First-principles data

When AlIn3P3As (Amm2, orthorhombic) is calculated with PBEsol, the effective mass of electrons is 0.07 m0.
When MgSr2Te3 (P-3m1, trigonal) is calculated with MS2, the effective mass of electrons is 0.37 m0.